Calculated properties

When TaReTe (F-43m) is calculated with r2SCAN meta-GGA, the formation energy per atom is 0.11 eV/atom. When LaAuSn (P-62m) (no spin) is calculated with r2SCAN meta-GGA, the formation energy per atom is -0.83 eV/atom.